Compound	Case	Theory	Remark	Result
bare Cu(111)	reaction Ru(chd)(CO)3 → Ru(chd)(CO)2* + CO* (Ru(chd)(CO)3 = tricarbonyl(1,3-cyclohexadiene)ruthenium) at a full inhibitor layer of butanethiol (bound by BuSH → C4H9S* + ½ H2; 6.1 per nm²), less one molecule per cell,, 1.48 nm² cell	rev-vdW-DF2//r²SCAN+rVV10	not checked against measurements	ETS − E(separated reactants) 2.40 eV; reaction barrier from the adsorbed state 2.90 eV; transition-state energy difference between the inhibited and uninhibited surfaces (inhibited − uninhibited, each at its best site) 2.83 eV; reaction energy to the adsorbed products, relative to the separated reactants 2.33 eV
amorphous SiO2 with 4.1 OH per nm²	hydridodimethylaluminium adsorbed on a full inhibitor layer of (dimethylamino)trimethylsilane (bound by SiMe3(NMe2) + H* → SiC3H9* + C2H7N; 2.8 per nm²), 1.45 nm² cell	transition-state theory on optB88-vdW//r²SCAN+rVV10	not checked against measurements; one patch of a glass that a learned potential made; the slab has a lower form; with estimated vibrations	Arrhenius desorption activation energy of the intact molecule at 250 °C 0.75 eV; log10 k_des (k_des in s⁻¹) for desorption of the intact molecule at 150 °C 10.6; log10 k_des (k_des in s⁻¹) for desorption of the intact molecule at 250 °C 12.4
clean tungsten (110) surface	reaction Mo(CO)6 → Mo(CO)5* + CO* at a full inhibitor layer of aniline (bound by aniline → C6H6N* + ½ H2; 2.7 per nm²), less one molecule per cell,, 1.48 nm² cell	r²SCAN+rVV10	not checked against measurements; other bonds change too	reaction energy to the adsorbed products, relative to the separated reactants -4.47 eV
amorphous HfO2 surface with an OH density of 6.7 nm⁻²	reaction [C7H5O2]* + HfCl4 → Cl* + [C7H5O2]HfCl3* at a full inhibitor layer of benzoic acid (bound by PhCOOH + OH* → C7H5O2* + H2O; 5.0 per nm²), less one molecule per cell,, 1.19 nm² cell	optB88-vdW//r²SCAN+rVV10	not checked against measurements; an unconfirmed saddle; one patch of a glass that a learned potential made	ETS − E(separated reactants) -0.11 eV; reaction barrier from the adsorbed state 0.56 eV
amorphous Al2O3 with 7.2 OH per nm²	reaction Si3H8 → SiH(SiH3)2* + H* (with one of the surface's OH pulled off it and onto the Si in the product's settled form, so that the unit has no bond to the surface), 1.11 nm² cell	r²SCAN+rVV10	not checked against measurements; a product has no bond to the surface, and might desorb; one patch of a glass that a learned potential made; the slab has a lower form	adsorbed-product state energy with respect to the isolated reactants (with annealing of the surface) -0.22 eV
clean (100)-oriented TiN surface	reaction [C2H5S]* + MoCl5 → Cl* + [C2H5S]MoCl4* at a full inhibitor layer of ethanethiol (bound by EtSH → C2H5S* + ½ H2; 5.0 per nm²), 1.78 nm² cell	r²SCAN+rVV10	not checked against measurements; other bonds change too	reaction energy to the fully separated products, referenced to the separated reactants -0.27 eV
Si0.5Ge0.5(100)-(2×1), with one H on each dimer atom	reaction B2H6 → B2H5* + H* (opening one of the surface's Si-Ge bonds), 1.22 nm² cell	HSE06-D3(BJ)//r²SCAN+rVV10	not checked against measurements; one random arrangement of the alloy	reaction energy to the adsorbed products, relative to the separated reactants -0.04 eV
clean ruthenium (0001) surface	reaction Ru(C6H6)(chd) → Ru(chd)* + C6H6* (Ru(C6H6)(chd) = (benzene)(1,3-cyclohexadiene)ruthenium) at a full inhibitor layer of bis(dimethylamino)dimethylsilane (bound by SiMe2(NMe2)2 → SiC6H17N2* + ½ H2; 1.9 per nm²), 1.57 nm² cell	rev-vdW-DF2//r²SCAN+rVV10	not checked against measurements; the inhibitors move aside, over an unknown barrier; the top may be a constrained point on the way into the layer	ETS − E(separated reactants) 0.66 eV
wurtzite CoO(0001) with 5.7 bridging OH per nm² (a model of cobalt's native oxide)	reaction MoO2Cl2 → MoO2Cl* + Cl* at a full inhibitor layer of aniline (bound by aniline + OH* → C6H6N* + H2O; 3.6 per nm²), less one molecule per cell,, 1.40 nm² cell, gas at 10 Pa	transition-state theory on rev-vdW-DF2//r²SCAN+rVV10	not checked against measurements; from a constrained structure, not a true saddle; its electronic state is in doubt; the constraint may raise the top; this method nearly closes the oxide's gap; with estimated vibrations	Arrhenius Ea of the reaction from the adsorbed state at 400 °C 0.28 eV; log10(k/s⁻¹) from the adsorbed state at 400 °C 11.2; log10 of the reaction probability per impingement at T = 400 °C 0.0
AlN(0001), with NH2 on three in four of the top Al atoms and NH3 on the rest, carrying the product of Ru(chd)(CO)3 → Ru(chd)(CO)2* + CO	reaction Ru(chd)(CO)2* + H2 → RuH(CO)2(chd·H)*, 1.00 nm² cell, gas at 10 Pa	transition-state theory on HSE06-D3(BJ)//r²SCAN+rVV10	not checked against measurements; the polar slab has an unscreened field; the product can fall back, so it assumes a further step that takes 1 s; the surface rearranged as it relaxed	log10 of the net rate per site in s⁻¹ at 150 °C, for this reaction in the absence of competing ones -4.1; log10 of the net rate per site in s⁻¹ at 250 °C, for this reaction in the absence of competing ones -5.4; log10 of the net rate per site in s⁻¹ at 350 °C, for this reaction in the absence of competing ones -6.3; log10 of the net rate per site in s⁻¹ at 450 °C, for this reaction in the absence of competing ones -7.0
amorphous InGaZnO4 surface with an OH density of 6.9 nm⁻²	reaction O-H* + Hf(MeCp)2Me(OMe) → O-Hf(MeCp)2(OMe)* + CH4 (Hf(MeCp)2Me(OMe) = methoxo(methyl)bis(methylcyclopentadienyl)hafnium), 1.16 nm² cell	ωB97M-V//r²SCAN+rVV10	r2SCAN+rVV10 missed its lab check on barriers; one patch of a glass that a learned potential made; the slab has a lower form	reaction barrier from the adsorbed state 0.71 eV; ETS − E(separated reactants) -0.99 eV
GaN(0001) with 0.75 ML OH + 0.25 ML H2O on the surface Ga atoms	reaction O-H* + MoO2Cl2 → O-MoOCl2(OH)*, 1.05 nm² cell	ωB97M-V//r²SCAN+rVV10	r2SCAN+rVV10 missed its lab check on barriers; other bonds change too; the polar slab has an unscreened field; the slab has a lower form	ETS − E(separated reactants) -0.59 eV
clean molybdenum (110) surface	Mo(CO)6 adsorbed on a full inhibitor layer of diethyl sulfide (bound by Et2S → C2H5S* + C2H5*; 2.6 per nm²), 1.54 nm² cell	r²SCAN+rVV10	not checked against measurements	adsorption energy of the intact molecule, negative when bound -0.62 eV